| Crystal | Space group | System | Theory | Result |
|---|---|---|---|---|
| Au<sub>3</sub>Ag<sub>2</sub> | C2/m | P = 2 GPa | GGA-PBEsol | mean density of states in a window of roughly ±0.2 eV centred on E<sub>F</sub> 0.263 states/eV per atom |
| Pt<sub>6</sub>CdAg<sub>3</sub> | Pm | under biaxial strain of +2.25% in the (010) plane | GGA-PBEsol | mean density of states in a window of roughly ±0.2 eV centred on E<sub>F</sub> 0.647 states/eV per atom; average in-plane stress (σ<sub>xx</sub> + σ<sub>yy</sub>)/2 (tensile > 0) 7.380 GPa |
| Sr2Au3Ge | R-3m | - | HISS | mean density of states in a window of roughly ±0.2 eV centred on E<sub>F</sub> 0.346 states/eV per atom |
| Pt6SiGe3 | C2/m | -0.8% uniaxial strain along [100] | r²SCAN | mean density of states in a window of roughly ±0.2 eV centred on E<sub>F</sub> 0.358 states/eV per atom; strain energy 0.419 meV per atom; σ<sub>uniaxial</sub> (tensile > 0) -1.137 GPa |